Calculated properties

According to PBEsol on HSE06 geometries, a pair made of an O vacancy and the H interstitial in tetragonal HfSiO₄ (I4₁/amd, No. 141) (charge 0, spin 1/2, about Cs symmetry, nucleus: Hf with 7 O at 2.12 to 2.25 Å, with the most spin) (remark: this charge is never the stable one) has an atomic spin population (Voronoi partitioning) of 0.280 electrons.
At the B2GP-PLYP-D3(BJ)//ωB97X-D3(BJ) level, the production of OH⁻ plus La(OH)₂ by dissociative attachment of a free electron to vapor-phase La(OH)₃ (remark: not checked against measurements) shows a thermodynamic threshold (T = 0 K) of 3.41 eV.